[DFT (PBEsol)] In2GaAl3Sb6 [No. 115], neutral In-site vacancy (V_In), 24-atom cell, chemical potentials of the pure elements: formation energy = 2.44 eV
[DFT (PBEsol)] Rh5PtNi2 [I4/mmm], neutral Ni vacancy, 32-atom cell, from the pure elements: formation energy = 1.87 eV
[r2SCAN meta-GGA] Ni3Al (trinickel aluminide) [No. 194], neutral Al-site vacancy (V_Al), Ni-rich limit, 24-atom supercell: formation energy = 2.00 eV
[HSE06 hybrid DFT] MgScCo4B4 [No. 123], neutral Sc-site vacancy (V_Sc), 40-atom cell, chemical potentials of the pure elements (remark: doubtful: it includes the strain energy of another functional's geometry): formation energy = 4.68 eV
[DFT (PBEsol)] FePd6Zn5 [No. 12], neutral Zn-site vacancy (V_Zn) (next to 8 Pd and 4 Zn), 24-atom cell, chemical potentials of the pure elements: formation energy = 1.75 eV
[DFT (PBEsol)] Mo9NiSi6 [No. 5], neutral Si-site vacancy (V_Si) (next to 9 Mo and 1 Ni), 32-atom cell, chemical potentials of the pure elements: formation energy = 3.35 eV
[DFT-LDA] Cs4Ag2PBi [No. 38], neutral Bi self-interstitial (Bi_i), 32-atom cell, chemical potentials of the pure elements (remark: doubtful: it includes the strain energy of another functional's geometry): formation energy = 0.52 eV
[r²SCAN+D3(BJ)] Ca2Zn4GeSi3 [P-4m2], neutral Zn vacancy (site 1 of 3), 30-atom cell, from the pure elements: formation energy = 1.24 eV
[PET-OMat-S (machine-learned potential)] Sn8Si7C [No. 1], neutral Sn antisite on the Si site (Sn_Si) (site 7 of 7), 32-atom cell, chemical potentials of the pure elements: formation energy = 0.31 eV
[MACE-MPA-0 (machine-learned potential)] Ca2Co4Ge3P [No. 99], neutral Ge antisite on the P site (Ge_P), 40-atom cell, chemical potentials of the pure elements: formation energy = 1.02 eV
[DFT-LDA] GaAl5Sb6 [No. 25], neutral Ga antisite on the Sb site (Ga_Sb) (site 1 of 4), 48-atom cell, chemical potentials of the pure elements (remark: doubtful: it includes the strain energy of another functional's geometry): formation energy = 1.81 eV
[BEEF-vdW] In3AlO6 [P-6m2], neutral Al-on-In antisite (5-fold site), 30-atom cell, from the pure elements (remark: doubtful: it includes the strain energy of another functional's geometry): formation energy = -5.25 eV